{"compound": "sp²-bonded a-BN", "system": "reaction B-N + HCl → B-Cl + H-N of one molecule with one B-N bond, one bond chosen for a low-lying TS, d(B–N) = 1.45 Å, ∠B–N–B = 112° and 115° from this bond, 3 N on the attacked B, 3 B on the leaving N", "method": "r2SCAN+rVV10", "remark": "the glass is a bond-switching model; the molecule falls apart with next to no barrier; the attacked bond doesn't fully break", "calculated band gap Eg of the simulation cell (Γ point, product) [eV]": 2.39}
{"compound": "AuAl2", "space_group": "Fm-3m", "system": "vacancy-mediated migration of magnesium, substitutional on the Al site, paired with V_Al", "method": "DFT-r2SCAN", "magnesium Bader net charge in the minimum-energy state [e]": 1.59, "magnetic moment of Mg in the lowest-energy state [μB]": 0, "defect-induced volume change upon relaxation, lowest-energy state [Å^3]": 1.0, "minimum Mg-Au distance in the ground state [angstrom]": 2.67, "minimum Mg-Al distance in the ground state [angstrom]": 3.02}
{"compound": "amorphous In-Zn mixed oxide with a molar In-to-Zn ratio of 1:3", "system": "Zn atom (bonded to 4 O; 3.64 Å from the defect) at an O vacancy with one H 3.7 Å away (charge -1; as H on metal; the missing O was bonded to 4 Zn; the metals nearest to the vacant site are Zn at 1.3 Å, Zn at 1.7 Å, Zn at 1.7 Å, Zn at 2.8 Å and In at 3.3 Å)", "method": "DFT-r2SCAN", "remark": "not checked against measurements; a learned potential made the glass; it may ionize in a larger cell; metals trap two of the electrons, and in HSE06 such forms are almost never as stable as charge +1; includes a lasting rearrangement of the glass; without the cell's charged background, about 0.2 eV higher per unit of positive charge; with the core hole its sign may differ", "initial-state Zn 1s binding energy relative to the average for zinc in the defect-free film [eV]": 0.18, "defect-induced initial-state shift in the Zn 1s binding energy of the same atom [eV]": -0.13}
{"compound": "quartz (SiO2)", "space_group": "P3221", "system": "Hf_Si-N_O, charge +1, spin 1, about C1 symmetry, nucleus: O with 1 Si at 1.61 Å and 1 Hf at 1.88 Å, 2.86 Å from the atom with the most spin", "method": "DFT-HSE06", "isotropic part of the ¹⁷O hyperfine tensor [MHz]": -1.87, "¹⁷O anisotropic HFCC A_aniso (A∥ = A_iso + 2A_aniso) [MHz]": -1.58, "¹⁷O quadrupole coupling constant [MHz]": -2.67, "EFG asymmetry parameter η": 0.44, "spin density integrated over the atom's Voronoi cell [electrons]": 0.017, "Ns↑ − Ns↓ in the atom's PAW sphere [electrons]": 0.001}
{"compound": "Ir(111) surface with a 1/4 ML (2×2) oxygen overlayer in fcc hollow sites", "system": "O atom (bonded to C and Ti) of intact adsorbed Ti(OMe)4, areal coverage of 0.98 per square nanometer", "method": "PBEsol ΔSCF on r2SCAN+rVV10 geometries", "remark": "not checked against measurements; a bond of the surface opens", "core-level O 1s binding-energy shift (relative to O bonded to C and Ti in gaseous Ti(OMe)4, after adding the adsorbate-free surface's work function) [eV]": 0.14}
{"compound": "F absorbed interstitially just under the Si-terminated (112) surface of WSi2 (tetragonal)", "system": "F coverage 9.7 atoms/nm² (8 per cell), most weakly bound atom at its most stable subsurface site within 2.15 Å of the surface, the rest staying adsorbed", "method": "rev-vdW-DF2", "remark": "a host atom moved far off its site; metastable, as a structure with a displaced host atom lies lower", "F height above the topmost atoms of the clean surface [angstrom]": -1.99, "closest fluorine–silicon contact distance [angstrom]": 1.76, "closest fluorine–tungsten contact distance [angstrom]": 2.16, "r(F···F) to the closest other F in the layer [angstrom]": 4.35, "Bader effective charge of F [e]": -0.92}
{"compound": "vitreous In2O3", "system": "reaction In-O + NH3 → In-NH2 + H-O of one molecule with one In-O bond, transition state at a representative In–O bond (2.15 Å), attacked In environment 5 O, leaving O environment 4 In at 99°, 102° and 107° to the bond", "method": "r2SCAN+rVV10", "remark": "a learned potential made the glass; other bonds change too; the attacked bond doesn't fully break", "internuclear distance r between the attacked indium and the leaving oxygen [angstrom]": 2.06, "d(In–N) between the attacked atom and the N from the molecule [angstrom]": 3.13, "distance between the N of the molecule and the transferred H [angstrom]": 1.18, "interatomic distance between the departing O and the migrating H [angstrom]": 1.23}
{"compound": "amorphous In-Ga oxide (In:Ga = 3:1)", "system": "O atom (of a hydroxyl; neighbours Ga at 1.85 Å (which has 4 O), In at 2.27 Å (6 O), In at 2.40 Å (6 O); H at 0.977 Å; 0.98 Å from the defect) at interstitial H (charge -1; as a hydroxyl; nearest metals Ga at 2.3 Å, In at 2.6 Å, In at 2.8 Å, Ga at 3.0 Å and In at 3.3 Å)", "method": "LAK on r2SCAN geometries", "remark": "such values missed their lab check; a learned potential made the glass; the structure isn't a minimum in HSE06; it may ionize in a larger cell; metals trap two of the electrons, and in HSE06 such forms are almost never as stable as charge +1; includes a lasting rearrangement of the glass", "nuclear quadrupole coupling constant C_Q of ¹⁷O [MHz]": -5.46, "EFG asymmetry parameter η": 0.66}
{"compound": "amorphous In-Zn mixed oxide with a molar In-to-Zn ratio of 1:1", "system": "H atom (neighbours Zn at 1.68 Å (which has 3 O), Zn at 1.73 Å (3 O), In at 2.42 Å (5 O); nearest O at 2.99 and 3.04 Å) at an O vacancy holding one H (charge +1; as H on metal; the missing O was bonded to 1 In and 2 Zn; nearest metals Zn at 1.7 Å, Zn at 1.9 Å, In at 2.2 Å, Zn at 3.3 Å and Zn at 3.5 Å)", "method": "DFT-r2SCAN", "remark": "such values missed their lab check, which had only other elements; a learned potential made the glass", "²H quadrupole coupling constant C_Q [MHz]": 0.057, "EFG asymmetry parameter η": 0.55}
{"compound": "gas-phase reaction NiCl2 + (CH3)2NNH2 → Ni(CH3N(CH3)NH)Cl + HCl", "method": "ωB97X-D3(BJ)", "H-Cl distance (new bond, second product) [angstrom]": 1.28, "MBO of the newly formed H–Cl bond in product 2": 0.99}
{"compound": "OH⁻-mediated Si–N bond breaking in the SiF3-N(SiH3)2 cluster model of silicon nitride in water", "system": "no explicit water beyond the model, etchant concentration 1 mol·L⁻¹, associative mechanism", "method": "DLPNO-CCSD(T)/CBS//B3LYP-D4 plus ωB97M-V/SMD solvation", "remark": "this method missed its lab check; no saddle was found, so a constrained structure stands in for it; with so few waters the separated reactants lie too high, so the etchant seems too reactive", "G(TS1) − G(separated reactants) for Si–O formation at 25 °C [kJ/mol]": 27.4}
{"compound": "GaN", "system": "Ge_Ga-V_N, spin state with total moment 0 μB for defect charge +2 and 1 μB for defect charge +1, metastable form of the defect at charge +1", "method": "DD-r2SCAN", "remark": "the pair isn't bound at some charges; such values missed their lab check", "Franck–Condon relaxation energy in charge state +2 after a vertical transition from charge state +1 [eV]": 0.78, "Huang–Rhys factor on the q = +2 potential energy surface, starting from the q = +1 structure": 35, "effective phonon frequency ħΩ for charge state +2 in the +2/+1 configuration coordinate diagram [meV]": 19, "Franck–Condon relaxation energy in charge state +1 after a vertical transition from charge state +2 [eV]": 0.82, "Huang–Rhys factor on the q = +1 potential energy surface, starting from the q = +2 structure": 34, "effective phonon frequency ħΩ for charge state +1 in the +2/+1 configuration coordinate diagram [meV]": 21}
{"compound": "reaction (Cp)* → cyclo[CCHCHCHCH]* + H* on Al/Cu-terminated θ-CuAl2(101)", "method": "optB88-vdW//rev-vdW-DF2", "remark": "not checked against measurements", "reaction energy with each species adsorbed separately [eV]": 0.26}
{"compound": "P_In point defect close to the Al2O3/InP(001) interface, In-terminated on the InP side", "system": "interface 1 (Al2O3 on the upper cation-terminated (001) face of InP), 0.9 Å into InP, bonded to 2 O + 2 P", "method": "HISS", "remark": "one site in one model; includes a wider rearrangement of the stack; not converged with the cell's size; a charge may be bound only by the small cell; the same calculation in HSE06 missed its lab check", "Hubbard U of the defect level, U_eff, with q = 0 as the middle charge state [eV]": 0.95}
{"compound": "rutile TiO2 with 2 Ga for Ti and 1 O vacancy in 8 formula units", "system": "lowest arrangement found, (101) film clamped to the lattice of MoO2, space group P1, the ideal rutile cell's axes", "method": "DFT-PBEsol", "remark": "not checked against measurements; for one orientation of the dopants; the film keeps a shear from its dopants' order", "a-axis lattice constant [angstrom]": 4.624, "unit cell parameter b [angstrom]": 4.848, "unit-cell edge length c [angstrom]": 2.935}
{"compound": "diffusion of C toward the bulk at the stepped Rh(211) surface", "system": "1.4 C nm⁻², initial state: lowest-energy site ≤ 2.15 Å deep, final state: lowest-energy site 2.15–4.3 Å deep", "method": "RPBE + harmonic transition-state theory on rescaled rev-vdW-DF2 geometries and vibrations", "remark": "the same calculation in rev-vdW-DF2 missed its lab check", "log₁₀(k/s⁻¹) at 200 °C": -7.3, "log₁₀(k/s⁻¹) at 300 °C": -3.7, "log₁₀(k/s⁻¹) at 400 °C": -1.3}
{"compound": "vitreous GeO2", "system": "one H2O molecule, most stable site in a single supercell, center 2.35 Å from the nearest unperturbed host atom, shortest guest–host distance d(H–O) = 1.74 Å", "method": "PBE0-D3(BJ) on r2SCAN+rVV10 geometries", "remark": "not checked against measurements; a learned potential made the glass", "E_sol (vs. free gas, < 0 if bound) [eV]": -0.74}
{"compound": "anatase-type TiO2–HfO2 superlattice with (100) stacking", "system": "3 and 1 cation planes in turn, stress-free, space group P21/m, the ideal anatase cell's axes, single domain at 0 K and fixed strain", "method": "r2SCAN+rVV10 with PBEsol's Born charges and ε∞", "remark": "this method missed its lab check", "secant permittivity along the layer normal between ±1 MV/cm": 80.3, "out-of-plane polarisation induced by a field of 1 MV/cm [μC/cm2]": 7.02, "volumetric energy density on charging to 1 MV cm⁻¹ perpendicular to the layer planes [J/cm³]": 3.33}
{"compound": "cubic Y2O3", "space_group": "Ia-3", "system": "Sc_Y, charge 0, on the Y site with 6 O at 2.28 Å, atom: O with 1 Sc at 2.18 Å and 3 Y at 2.26 to 2.33 Å, 2.2 Å from the defect", "method": "HSE06 ΔSCF on r2SCAN geometries", "remark": "such values missed their lab check", "O 1s core-level shift relative to the perfect crystal [eV]": -0.06}
{"compound": "perovskite BaTiO3 with 1 substitutional W_Ti and 1 V_Ba in 8 formula units", "system": "most stable configuration found, fully relaxed, R3m symmetry, pseudocubic a ≤ b ≤ c", "method": "DFT (LDA)", "remark": "not checked against measurements; includes local shifts around the defects", "average Ti polar off-centering along a [angstrom]": 0.079, "b component of the average Ti polar displacement [angstrom]": 0.079, "average Ti polar off-centering along c [angstrom]": 0.079}
{"compound": "Al(CH3)3I(ads) → Al(CH3)3(ads) + I(ads) on Al3Ta(110) (Al termination, C precoverage 8.6 nm⁻²)", "system": "lateral cell area: 1.4 nm²", "method": "RPBE//rev-vdW-DF2", "remark": "the surface itself rearranges; the layer rearranges into a lower form than its reference; an adsorbate has partly split; the layer has a lower arrangement that the search missed; counts from the reactant's rearranged layer; may include a further rebuilding of the surface; the saddle is mainly another motion than the bond's breaking", "intrinsic activation energy of the surface step, from the adsorbed reactant [eV]": 0.14}
{"compound": "palladium (111) surface, bare before adsorption, with 11.4 × 10¹⁴ Cl atoms/cm² adsorbed", "system": "A = 0.79 nm² per surface cell", "method": "r2SCAN+rVV10", "remark": "a rebuilt layer, which a real surface needn't reach; its electronic state is in doubt; r2SCAN+rVV10's magnetism here may be an artefact", "mean Bader charge before modification of surface Pd bonded to 1 Cl of the added atoms [e]": -0.03, "post-modification mean Bader charge of surface Pd bound to 1 added Cl [e]": 0.16, "starting mean length of the surviving Pd–Pd back bonds at surface Pd to which 1 added Cl will be bonded [angstrom]": 2.754, "average length of the unbroken Pd–Pd back bonds after surface modification, for surface Pd atoms with 1 added Cl attached [angstrom]": 2.754}
{"compound": "AlN", "system": "Be_Al-Li_Al, charge -1, spin 1, about C1 symmetry, nucleus: Al with 4 N at 1.87 to 1.91 Å, 4.58 Å from the atom with the most spin", "method": "PBEsol on HSE06 geometries", "²⁷Al nuclear quadrupole coupling constant (NQCC) [MHz]": 5.05, "spin density integrated over the atom's Voronoi cell [electrons]": -0.001}
{"compound": "reaction MoH(Cp)* → Mo(Cp)* + H* on Si-terminated Mo5Si3(110)", "method": "harmonic transition-state theory on rev-vdW-DF2", "remark": "this method missed its lab check on barriers", "base-10 logarithm of the forward reaction rate constant in s⁻¹ at 200 °C": 12.6, "base-10 logarithm of the forward reaction rate constant in s⁻¹ at 300 °C": 12.7, "base-10 logarithm of the forward reaction rate constant in s⁻¹ at 400 °C": 12.8, "log10 of the reverse rate constant in s⁻¹ at 300 °C, per site at unit coverages": 12.0}